Simulation summary

lithium niobate (#161), LiNbO3-type structure, in tension along [0001], other stresses relaxed / DFT-r2SCAN (remark: past the first instability in r2SCAN) / transverse strain (perpendicular to the load and to [2-1-10], at 27.5% tensile strain) -2.1 %
molybdenum disilicide (#139), C11b structure, in tension along [001], other stresses relaxed / DFT-r2SCAN / transverse strain (perpendicular to the load and to [100], at 1% tensile strain) -0.2 % / transverse strain (perpendicular to the load and to [100], at 2.5% tensile strain) -0.4 % / transverse strain (perpendicular to the load and to [100], at 5% tensile strain) -0.8 % / transverse strain (perpendicular to the load and to [100], at 7.5% tensile strain) -1.2 %
silicon (#227), ordered alloy with B on 1 of 8 Si sites, neutral Si7B cell of symmetry P-43m, in tension along [111], other stresses relaxed / DFT-r2SCAN / transverse strain (along [1-10], at 15% tensile strain) -2.5 % / transverse strain (along [1-10], at 17.5% tensile strain) -2.6 % / transverse strain (along [1-10], at 18.2% tensile strain) -2.6 % / transverse strain (along [1-10], at 18.8% tensile strain) -2.7 % / transverse strain (along [1-10], at 19.4% tensile strain) -2.7 %
InP (F-43m), under a constant hydrostatic pressure of 8 GPa, in tension along [100], other stresses relaxed, stress and strain counted from the hydrostatic state / DFT-r2SCAN (remark: past the first instability in r2SCAN) / transverse strain (perpendicular to the load and to [010], at 20% tensile strain) -6.6 % / transverse strain (perpendicular to the load and to [010], at 22.5% tensile strain) -7.1 % / transverse strain (perpendicular to the load and to [010], at 25% tensile strain) -7.7 % / transverse strain (perpendicular to the load and to [010], at 27.5% tensile strain) -8.3 % / transverse strain (perpendicular to the load and to [010], at 30% tensile strain) -9.1 % / transverse strain (perpendicular to the load and to [010], at 32.5% tensile strain) -10.1 %